First-principles data

With hybrid DFT (HSE06), we obtain for InAlCl4 [Pnna] a calculated least direct gap of 5.21 eV and a density of 2.41 g/cm³.
Calculations on the (100) surface of triclinic LiBa2Mg2Al5N8 [P-1, #2] with DFT (r2SCAN) (remark: about 1.0 eV more on a face of like energy) yield a semilocal electron affinity of -0.23 eV and a semilocal ionisation energy of 2.62 eV.
Calculations on trigonal ordered Mg0.125Zn0.875O [P3m1, #156] with hybrid DFT (HSE06) yield an energy of formation of -1.69 eV/atom.
With DFT (r2SCAN), we obtain for the (321) surface of cubic MnFe6Si [Pm-3, #200] a surface energy of 2.17 J/m2.
Calculations on hexagonal ThPt3 [P63/mmc, #194] with DFT-PBEsol yield an energy of formation of -1.06 eV/atom.
With vdW-DF3-opt2, we obtain for the (001) surface of ZrTiSe4 [P2/m] a work function of 5.62 eV.
With hybrid DFT (HSE06), we obtain for CsNi2SiO3(AsO4) [R-3] an energy of formation of -1.82 eV/atom.
Calculations on tetragonal Ac5AgS4 [P4/mmm, #123] with r2SCAN+rVV10 yield a density of 7.76 g/cm³, an energy above competing phases of 51 meV/atom, a cohesive energy of 5.33 eV/atom and a states at Fermi level of 0.61 per eV per atom.